Cu [Fm-3m], randomly placed Mn atoms on Cu sites, 2.9 per 100 lattice sites, begun with parallel moments, atoms at rest, averaged over directions, two spin channels in parallel by r2SCAN + Kubo-Greenwood on PBEsol geometries (remark: over 15% unsure, as the sampled cells differ; spin mixing could raise it severalfold; functionals differ widely on it; from only two cells; this functional tends to overestimate metals' moments) → residual resistivity ρ_0 0.75 μΩ cm, residual resistivity per unit defect concentration 0.26 μΩ cm per % of sites
elemental rhodium [Fm-3m], randomly distributed W_Rh substitutional defects, 2.9 defects per 100 lattice sites, static lattice, directionally averaged by PBEsol + Kubo-Greenwood → residual resistivity ρ_0 6.8 μΩ cm, residual resistivity per unit defect concentration 2.4 μΩ cm per % of sites
Al [Fm-3m], randomly placed Ir atoms on Al sites, 2.9 per 100 lattice sites, atoms at rest, averaged over directions by PBEsol + Kubo-Greenwood → residual resistivity ρ_0 11.5 μΩ cm, residual resistivity per unit defect concentration 4.0 μΩ cm per % of sites
copper dialuminide [I4/mcm], randomly distributed Co_Cu substitutional defects, concentration 9% on the copper sublattice, 2.9 per 100 sites overall, frozen ions, orientationally averaged by r2SCAN + Kubo-Greenwood on PBEsol geometries → residual resistivity ρ_0 8.2 μΩ cm, residual resistivity per unit defect concentration 2.9 μΩ cm per % of sites
nickel monoaluminide [Pm-3m], randomly distributed Sn_Al substitutional defects, concentration 50% on the aluminum sublattice, 25.0 per 100 sites overall, frozen ions, orientationally averaged by PBEsol + Kubo-Greenwood (remark: the lattice partly rebuilt itself on relaxing; a cell changed shape, which a film might not allow) → residual resistivity ρ_0 37.6 μΩ cm, residual resistivity per unit defect concentration 1.5 μΩ cm per % of sites
molybdenum [Im-3m], randomly distributed Cl_Mo substitutional defects, 12.0 defects per 100 lattice sites, static lattice, directionally averaged by LDA + Kubo-Greenwood on PBEsol geometries (remark: many defects may have changed form on relaxing) → residual resistivity ρ_0 86.7 μΩ cm, residual resistivity per unit defect concentration 7.2 μΩ cm per % of sites